According to DFT (PBEsol), the band of the symmetric C-H stretch of CH3 bonded to O (one mode per cell) at the reacting site after the step O-H* + SiMe3(OMe) → O-SiMe2(OMe)* + CH4 on amorphous SiO2 with 4.1 OH per nm² (1.5 nm² cell) (remark: such values missed their lab check in r2SCAN+rVV10; one small patch, and a learned potential made the glass; the product may have lower forms) has a harmonic wavenumber of 2944 cm-1.